With r2SCAN meta-GGA, we obtain for Ir at the Σ3 (111)[1-10] symmetric tilt grain boundary in fcc Cu (one solute atom per 0.66 nm²) (remark: this method missed its lab check) a solute binding energy at the most stable site relative to a substitutional site in bulk Cu, negative if bound of 0.04 eV.